Task: estimate the PBEsol result for the (010) facet of Na2CrF4 [P2_1/c] (4.7 Å film).
Answer: IP 3.01 eV

Task: estimate the r2SCAN result for the (11-20) surface of LiN3 [R-3m] (4.9 Å film).
Answer: IP 6.02 eV

Q: What does HISS give for the point defect Mn_Mg^0 in a sheet of Mg2MnCl6 (27-atom cell)?
A: The IP is 8.61 eV.

Q: What does r2SCAN give for As substituting for Se in a sheet of HgTeSe2 (1 in 24)?
A: The IP is 5.63 eV.

Q: What does r2SCAN give for the (100) facet of Sr2ZnPAs [Cmc2_1] (6.3 Å film)?
A: The IP is 3.65 eV.

Task: estimate the BLYP+D3 result for the (11-20) facet of HgZn2Se2Te [P3m1] (8.4 Å film).
Answer: IP 5.24 eV

Task: estimate the HSE12 result for the (11-20) facet of LiO [P-6m2] (4.7 Å film).
Answer: IP 5.12 eV

Q: What does rVV10 give for a two-dimensional crystal of Pt2SSe2Te [P2_1] (2 layers) (remark: doubtful)?
A: The IP is 5.79 eV.

Q: What does LDA give for the (010) facet of Rb2ZnAsH [P2_1/m] (8.4 Å film)?
A: The IP is 2.67 eV.

Task: estimate the r2SCAN+rVV10 result for the (100) facet of Ga2BN2P [Imm2] (4.8 Å film).
Answer: IP 5.42 eV

Q: What does AM05 give for the (001) surface of GeTe [P4/m] (9.9 Å film)?
A: The IP is 4.78 eV.

Task: estimate the PBEsol+D3(BJ) result for the (010) facet of NaHClBr [Cm] (8.8 Å film).
Answer: IP 6.65 eV